{"formula": "Pbcn HfO2", "case": "epitaxial constraint: polar phase (001), biaxial strain -3%, orientation chosen by lowest energy for this phase", "xc": "r²SCAN+rVV10", "average Bader charge per Hf atom [e]": 2.73, "average Bader charge per O atom [e]": -1.37}
{"formula": "Hf0.5Zr0.5O2 (T phase, P42/nmc symmetry)", "case": "film constrained in plane to the (101) net of the polar phase, biaxially strained by 0%, own lowest-energy orientation, alloy modeled by one Hf16Zr16O64 SQS", "xc": "r²SCAN+rVV10", "average Bader charge per Hf atom [e]": 2.74, "average Bader charge per Zr atom [e]": 2.70, "average Bader charge per O atom [e]": -1.36}